Computed values

CaSbSe3 (R-3)
functional: HSE06+D3(BJ)
computed minimum vertical band gap: 2.289 eV

tetragonal Sn3CGe2 (P-4m2, tetragonal), under uniaxial strain of +1.5% in the [001] direction, other dimensions fixed
functional: DFT (PBEsol)
DOS near EF (about ±0.4 eV): 0.178 states/eV per atom
elastic strain energy: 1.397 meV per atom
σ (uniaxial, tension positive): 1.501 GPa